{"compound": "AuZn3", "space_group": "#223", "method": "r2SCAN", "ratio of absorption cross-section to particle volume for a small sphere suspended in water at wavelengths of 400 to 700 nm [μm²/μm³]": 8.8, "ratio of absorption cross-section to particle volume for a small sphere suspended in water at wavelengths of 700 to 1350 nm [μm²/μm³]": 4.2}
{"compound": "Mg2Ni12P7", "space_group": "#174", "method": "r2SCAN", "ratio of absorption cross-section to particle volume for a small sphere suspended in water at wavelengths of 400 to 700 nm [μm²/μm³]": 20, "ratio of absorption cross-section to particle volume for a small sphere suspended in water at wavelengths of 700 to 1350 nm [μm²/μm³]": 6.5}
{"compound": "NbNi6Ge", "space_group": "P-6m2", "method": "r2SCAN", "ratio of absorption cross-section to particle volume for a small sphere suspended in water at wavelengths of 400 to 700 nm [μm²/μm³]": 9.3, "ratio of absorption cross-section to particle volume for a small sphere suspended in water at wavelengths of 700 to 1350 nm [μm²/μm³]": 3.1}
{"compound": "Ca2Zn", "space_group": "#139", "method": "r2SCAN", "ratio of absorption cross-section to particle volume for a small sphere suspended in water at wavelengths of 400 to 700 nm [μm²/μm³]": 55, "ratio of absorption cross-section to particle volume for a small sphere suspended in water at wavelengths of 700 to 1350 nm [μm²/μm³]": 5.6}
{"compound": "Sc5Rh4In", "space_group": "#123", "method": "r2SCAN", "ratio of absorption cross-section to particle volume for a small sphere suspended in water at wavelengths of 400 to 700 nm [μm²/μm³]": 20, "ratio of absorption cross-section to particle volume for a small sphere suspended in water at wavelengths of 700 to 1350 nm [μm²/μm³]": 6.4}
{"compound": "Sc2RuBi", "space_group": "#123", "method": "r2SCAN", "ratio of absorption cross-section to particle volume for a small sphere suspended in water at wavelengths of 400 to 700 nm [μm²/μm³]": 13, "ratio of absorption cross-section to particle volume for a small sphere suspended in water at wavelengths of 700 to 1350 nm [μm²/μm³]": 5.1}
{"compound": "Ba2CuAgP2", "space_group": "#187", "method": "r2SCAN+rVV10", "ratio of absorption cross-section to particle volume for a small sphere suspended in water at wavelengths of 400 to 700 nm [μm²/μm³]": 12, "ratio of absorption cross-section to particle volume for a small sphere suspended in water at wavelengths of 700 to 1350 nm [μm²/μm³]": 0.82}
{"compound": "UCo4B4", "space_group": "P42/nmc", "method": "r2SCAN", "ratio of absorption cross-section to particle volume for a small sphere suspended in water at wavelengths of 400 to 700 nm [μm²/μm³]": 12, "ratio of absorption cross-section to particle volume for a small sphere suspended in water at wavelengths of 700 to 1350 nm [μm²/μm³]": 3.8}
{"compound": "La3Pt2Ge3", "space_group": "#63", "method": "r2SCAN", "ratio of absorption cross-section to particle volume for a small sphere suspended in water at wavelengths of 400 to 700 nm [μm²/μm³]": 15, "ratio of absorption cross-section to particle volume for a small sphere suspended in water at wavelengths of 700 to 1350 nm [μm²/μm³]": 6.3}
{"compound": "Hg2TeS", "space_group": "P-4m2", "method": "r2SCAN+rVV10", "ratio of absorption cross-section to particle volume for a small sphere suspended in water at wavelengths of 400 to 700 nm [μm²/μm³]": 10, "ratio of absorption cross-section to particle volume for a small sphere suspended in water at wavelengths of 700 to 1350 nm [μm²/μm³]": 3.1}
{"compound": "La6IrGa2", "space_group": "#38", "method": "r2SCAN", "ratio of absorption cross-section to particle volume for a small sphere suspended in water at wavelengths of 400 to 700 nm [μm²/μm³]": 17, "ratio of absorption cross-section to particle volume for a small sphere suspended in water at wavelengths of 700 to 1350 nm [μm²/μm³]": 4.6}
{"compound": "Bi10Se3", "space_group": "#166", "method": "r2SCAN+rVV10", "ratio of absorption cross-section to particle volume for a small sphere suspended in water at wavelengths of 400 to 700 nm [μm²/μm³]": 8.1, "ratio of absorption cross-section to particle volume for a small sphere suspended in water at wavelengths of 700 to 1350 nm [μm²/μm³]": 2.9}
{"compound": "Hf2Ta2Al3", "space_group": "#191", "method": "r2SCAN", "ratio of absorption cross-section to particle volume for a small sphere suspended in water at wavelengths of 400 to 700 nm [μm²/μm³]": 14, "ratio of absorption cross-section to particle volume for a small sphere suspended in water at wavelengths of 700 to 1350 nm [μm²/μm³]": 3.5}
{"compound": "Sn6SeS5", "space_group": "#12", "method": "r2SCAN+rVV10", "ratio of absorption cross-section to particle volume for a small sphere suspended in water at wavelengths of 400 to 700 nm [μm²/μm³]": 8.1, "ratio of absorption cross-section to particle volume for a small sphere suspended in water at wavelengths of 700 to 1350 nm [μm²/μm³]": 2.5}
{"compound": "ZrRhGa2", "space_group": "#63", "method": "r2SCAN", "ratio of absorption cross-section to particle volume for a small sphere suspended in water at wavelengths of 400 to 700 nm [μm²/μm³]": 15, "ratio of absorption cross-section to particle volume for a small sphere suspended in water at wavelengths of 700 to 1350 nm [μm²/μm³]": 4.9}
{"compound": "TmNiGe3", "space_group": "#65", "method": "r2SCAN", "ratio of absorption cross-section to particle volume for a small sphere suspended in water at wavelengths of 400 to 700 nm [μm²/μm³]": 14, "ratio of absorption cross-section to particle volume for a small sphere suspended in water at wavelengths of 700 to 1350 nm [μm²/μm³]": 4.2}